DFT results

compound  space group  system  functional  remark  result
HfS2Br2  C2/m  2D form, layer count 1  HSE12  -  calculated min. direct gap 3.120 eV
BaTeSe2(001) surface  C2/c  10.8 Å thick film  rVV10  doubtful: it includes the strain energy of another functional's geometry  surface energy σ 0.39 J/m^2
Nb6Mo5Cu(001) surface  Immm  13.5 Å thick film  HSE  -  workfunction 4.77 eV
Na3Cu3P2Se2S6  P1  -  GGA-PBEsol  -  average volume per atom 20.6 Å3/atom
RbIF  -  (101) surface slab, ≈8-Å-thick layer with the outermost Rb substituted by Cs, indices in the ordered crystal's lattice basis  HISS  -  calculated bandgap 3.18 eV
MoCuAl2  P4/mmm  neutral vacant copper site (Va_{Cu}), 32 atoms per supercell, pure elements as reference  PET-OMat-S (machine-learned potential)  -  E_f 1.23 eV
PtNi2CuAl4  Pmmm  iron substituting for nickel (Fe_{Ni}) (site 2 of 2), sublattice concentration 1/8  vdW-DF-cx  -  mean density of states in a window of roughly ±0.4 eV centred on E_F 0.356 states/eV per atom; spin polarization near the Fermi level 0.11 %; net magnetic moment of the simulation cell (spin only) 0.512 μ_B; largest on-site spin moment 0.502 μ_B
ordered Cd0.75Hg0.25Te(11-20) surface  P3m1  6.9 Å thick film  HSE  -  ionization potential (IP) 5.85 eV
WPd4  R-3m  -  GGA-PBEsol  -  mean density of states in a window of roughly ±0.4 eV centred on E_F 1.112 states/eV per atom
V2Sn(100) surface  I4/mmm  8.1 Å thick film  HSE  doubtful: it includes the strain energy of another functional's geometry  surface energy σ 2.06 J/m^2
ReCl2Br2  Immm  -  r2SCAN+D3(BJ)  -  largest on-site spin moment 1.202 μ_B
Hf4P5  I4/m  -  r²SCAN  -  mean density of states in a window of roughly ±0.4 eV centred on E_F 0.248 states/eV per atom